DFT results

Within HSE, Ga3LaTe6 [C2/c, no. 15] is found to have a theoretical energy band gap of 0.85 eV.
Within r²SCAN, Mg2Pt3Sc3 [P63/mcm, no. 193] is found to have a theoretical energy band gap of 0.00 eV.
Na2Sn3O7 [P-1] was studied in G0W0 with spin-orbit coupling, where its theoretical energy band gap equals 4.75 eV.
InSb3Te6 [P21/m, no. 11] was studied in HSE06+D3, where its theoretical energy band gap equals 0.30 eV.